{"compound": "orthorhombic Rb2ZrSeS2", "space_group": "Cmcm", "method": "r2SCAN+rVV10", "m_h* along c [m0]": 0.59, "hole effective mass along the b axis [m0]": 0.69, "hole effective mass along the a axis [m0]": 12}
{"compound": "cubic Mn2Pt6B", "space_group": "Fm-3m", "method": "DFT-r2SCAN", "spectral reflectance R(λ) at 450 nm [%]": 56, "spectral reflectance R(λ) at 550 nm [%]": 62, "spectral reflectance R(λ) at 633 nm [%]": 63, "spectral reflectance R(λ) at 650 nm [%]": 63}